Relaxed structures from a DFT study of the aqueous oxidation of the Si-H bond of Si(SiH3)2(OH)-H (a cluster model of silicon) by H2O2 with NH3; 3 further explicit waters, its parts already together

They can include metastable forms and fragments. Learned potentials proposed many of the starting structures.

The reactants' complex (19 H, 1 N, 6 O and 3 Si atoms, singlet), relaxed in B3LYP-D4 in a continuum of water:
29
pbc="F F F"
O 0.689 -0.372 0.059
Si 1.312 -1.775 0.589
Si 1.436 -1.854 2.945
Si 0.044 -3.638 -0.117
H 2.706 -2.001 0.085
O 1.946 1.259 -1.507
O 1.114 1.227 -2.688
N -1.626 -0.035 -1.21
O -0.596 3.265 -2.24
O -0.108 1.475 1.767
O -1.889 2.533 0.046
H -2.316 -0.765 -1.007
H 2.255 -0.74 3.503
H 2.047 -3.133 3.407
H 0.083 -1.76 3.562
H 0.635 -4.914 0.376
H -1.353 -3.562 0.399
H -0.044 -3.726 -1.603
H 1.48 0.6 -0.889
H 0.49 1.989 -2.533
H -1.485 0.022 -2.224
H -1.966 0.879 -0.856
H -0.693 -0.247 -0.721
H -0.129 4.104 -2.111
H -1.069 3.096 -1.388
H 0.24 0.767 1.144
H 0.657 2.033 1.97
H -2.599 3.028 0.481
H -1.259 2.245 0.761

The products' complex (19 H, 1 N, 6 O and 3 Si atoms, singlet), relaxed in B3LYP-D4 in a continuum of water:
29
pbc="F F F"
O -0.26 -0.71 0.549
Si 1.06 -0.719 -0.382
Si 0.51 -1.742 -2.446
Si 2.865 -1.832 0.657
H 0.966 1.474 -0.989
O -0.422 2.552 -1.247
O 1.641 0.816 -0.694
N -2.344 0.539 -0.541
O -0.595 3.429 1.301
O -1.255 -2.993 1.507
O -0.475 1.014 2.533
H -0.37 3.27 -1.896
H 1.644 -1.766 -3.415
H 0.067 -3.154 -2.258
H -0.618 -1.02 -3.11
H 2.53 -3.264 0.899
H 3.196 -1.223 1.978
H 4.104 -1.804 -0.171
H -0.467 2.988 -0.353
H -1.564 -0.04 -0.076
H -1.884 1.36 -0.977
H -2.829 -0.011 -1.257
H -3.024 0.856 0.157
H -0.507 2.569 1.792
H 0.157 3.966 1.593
H -1.193 -3.635 0.785
H -0.87 -2.152 1.13
H -0.345 0.331 1.804
H 0.282 0.902 3.127

An intermediate (19 H, 1 N, 6 O and 3 Si atoms, singlet), relaxed in B3LYP-D4 in a continuum of water:
29
pbc="F F F"
O -1.35 -0.641 -1.22
Si 0.236 -0.698 -0.297
Si -0.782 -1.016 1.827
Si 0.981 -2.616 -1.441
H 0.551 0.638 -0.874
O 1.8 -0.587 0.764
O 2.989 -0.428 -0.075
N 1.683 1.982 1.757
O -2.464 1.736 -0.608
O -1.103 -0.1 -3.883
O -1.012 2.734 1.488
H -1.942 -1.4 -1.1
H -0.196 -0.198 2.927
H -2.243 -0.723 1.799
H -0.646 -2.441 2.249
H -0.117 -3.625 -1.515
H 1.352 -2.316 -2.856
H 2.152 -3.301 -0.821
H 1.785 0.981 1.436
H 3.49 -1.236 0.131
H 2.287 2.59 1.194
H 1.959 2.062 2.741
H -1.54 2.352 0.74
H -3.39 1.605 -0.354
H -2.13 0.829 -0.848
H -1.188 -0.313 -2.919
H -0.351 -0.632 -4.182
H -1.496 2.484 2.289
H 0.683 2.28 1.648
